First-principles data

When VSnGe (space group P3212) is calculated with BLYP (remark: doubtful: it includes the strain energy of another functional's geometry), the ΔH_mix relative to VGe2 (P6222) and VSn2 (P6222) is 30.88 meV per atom.